DFT results

compound	symmetry	method	longitudinal acoustic velocity (polycrystalline average) [km/s]	S-wave velocity of the polycrystalline material [km/s]	Debye temperature derived from elastic moduli [K]
Mo3Cu	Pm-3n	PET-OMat-S (machine-learned potential)	5.207	2.266	310.0
MgCrRh2	P4/mmm	r2SCAN meta-GGA	5.506	2.986	410.0